r²SCAN gives MgPdAgIn in F-43m a modulus of rigidity of 32.8 GPa, a Young's modulus (Y) of 88.8 GPa, a Poisson's coefficient ν of 0.35, a ρ of 8.36 g cm⁻³, a B of 102 GPa and an A^U of 3.6.
r²SCAN+rVV10 predicts that C10H4Ba2O9 in C2/c has a m_e* at 6° from [101] of 0.88 m₀, a m_e* at 3° from [10−1] of 12 m₀ and an electron effective mass along b of 24 m₀.
r²SCAN gives BaLa5Ag6 in Cmmm a real part of the dielectric constant at a wavelength of 633 nm of -1.4 and an imaginary permittivity ε″ at 633 nm of 12.
r²SCAN predicts that WFe4Al5 in P4/mmm has a volume-normalised absorption cross-section of a small spherical particle in water over 400–700 nm of 14 μm²/μm³ and a volume-normalised absorption cross-section of a small spherical particle in water over 700–1350 nm of 4.5 μm²/μm³.
r²SCAN + SOC predicts that TlC3H2S in P-1 has a valence-band spin splitting Δ_v of 0.00 meV, a spin-splitting parameter α of the valence band of 0.00 eV Å, a conduction-electron spin splitting of 0.00 meV and a k-linear conduction-band spin-splitting coefficient of 0.00 eV Å.
r²SCAN gives chalcopyrite-type NaPN2 a modulus of rigidity of 92.7 GPa, a Young's modulus (Y) of 229 GPa, a Poisson's coefficient ν of 0.23, a ρ of 3.17 g cm⁻³, a B of 141 GPa and an A^U of 0.99.
r²SCAN gives CsRbZnSn in P21/m a Pugh's ratio B/G of 2.29, a P-wave velocity V_P of 2.30 km/s, a sound velocity v_T (shear mode) of 1.21 km/s, an average elastic wave velocity v_m of 1.35 km/s, a Debye temp. of 116 K and an amorphous limit of the lattice thermal conductivity of 0.22 W/m·K.
HSE predicts that Ag2ZnSiO4 in I-4 has a computed energy gap of 2.10 eV.
r²SCAN gives YAuSi in P-6m2 a 450 nm reflectance of 24 %, a 550 nm reflectance of 46 %, a 633 nm reflectance of 56 % and a 650 nm reflectance of 57 %.
r²SCAN predicts that Sc4C2ON in I-4m2 has a magnitude of C_Q(N) of 0.084 MHz and a highest pure quadrupole resonance frequency of nitrogen of 0.063 MHz.
r²SCAN predicts that Sr2ZnSn3 in Pmm2 has a number of electrons in occupied 3d states per Zn atom of 10, an occupied Zn 3d band center relative to the Fermi level of -7.99 eV, a number of electrons in occupied 5s states per Sn atom of 1.5, an occupied Sn 5s band center relative to the Fermi level of -7.94 eV, a number of electrons in occupied 5p states per Sn atom of 3.5 and an occupied Sn 5p band center relative to the Fermi level of -2.73 eV.
r²SCAN+rVV10 gives AgZnGaTe3 in Cm a density of states effective mass for electrons of 0.11 m₀, a conduction-band effective DOS at 300 K of 8.6e+17 cm^-3, an energy offset of the second conduction band from the first of 1.36 eV, a valence-band hole effective mass of 0.46 m₀, a hole density-of-states effective mass of 1.9 m₀ and an effective valence band density of states (300 K) of 6.5e+19 cm^-3.
r²SCAN predicts that Ca2Mg3Ni2 in C2/m has a modulus of rigidity of 22.1 GPa, a Young's modulus (Y) of 57.2 GPa, a Poisson's coefficient ν of 0.30, a ρ of 2.99 g cm⁻³, a B of 46.6 GPa and an A^U of 1.2.
HSE gives PbCo2V2O8 in I4_1cd a largest sphere-integrated Co moment magnitude of 2.60 Bohr magnetons.
r²SCAN+U gives Sr2CrF8 in C2/m a m_e* of 17.00 m₀.
r²SCAN gives Mg10ZnIn6 in P-31m a Drude plasma frequency of 5.74 eV, a Fermi velocity v_F (rms) of 8.42 ×10⁵ m/s, a product of resistivity and mean free path of 13.4 ×10⁻¹⁶ Ω m², a plasma frequency along the direction where it is lowest of 5.57 eV, a largest intraband plasma frequency of 6.06 eV and a ρλ product along the best axis of 12.3 ×10⁻¹⁶ Ω m².
r²SCAN predicts that FePd9Al2 in P4/mmm has a principal component of the electric field gradient at the iron site of 0.07 ×10²¹ V/m², an EFG asymmetry parameter η at the Fe site of 0.00, a principal component of the electric field gradient at the aluminum site of -0.07 ×10²¹ V/m², an EFG asymmetry parameter η at the Al site of 0.00, a magnitude of C_Q(Al) of 0.238 MHz and a highest pure quadrupole resonance frequency of aluminum of 0.071 MHz.
r²SCAN predicts that Nb2Ga in P4_2/mnm has a 450 nm reflectance of 54 %, a 550 nm reflectance of 57 %, a 633 nm reflectance of 62 % and a 650 nm reflectance of 62 %.
r²SCAN gives Sc2Au8Ga in Immm a mean atomic volume of 18.1 A^3/atom.
r²SCAN+rVV10 gives C2H10Li2N2O8S2 in C2/c a magnitude of C_Q(S) of 3.68 MHz and a highest pure quadrupole resonance frequency of sulfur of 1.85 MHz.
Experimentally, LaMg2 (C15, Fd-3m) has a band gap of 0 eV (a metal, no gap). r²SCAN gives LaMg2 in P6/mmm a computed energy gap of 0.00 eV.
r²SCAN predicts that Y2Pt6Sn in C2/m has an yttrium 4d density of states at the Fermi energy per eV per yttrium atom of 0.31, a platinum 5d density of states at the Fermi energy per eV per platinum atom of 0.28, a tin 5s density of states at the Fermi energy per eV per tin atom of 0.085 and a tin 5p density of states at the Fermi energy per eV per tin atom of 0.29.
r²SCAN gives VCrPd6 in P4/mmm a 11 component of the elastic stiffness tensor in Voigt notation of 220 GPa, a 12 component of the elastic stiffness tensor in Voigt notation of 154 GPa, a 13 component of the elastic stiffness tensor in Voigt notation of 150 GPa, a 33 component of the elastic stiffness tensor in Voigt notation of 219 GPa, a 44 component of the elastic stiffness tensor in Voigt notation of 100 GPa and a 66 component of the elastic stiffness tensor in Voigt notation of 107 GPa.
r²SCAN+rVV10 predicts that C7H8N2O3S in P-1 has a m_e* of 7.90 m₀.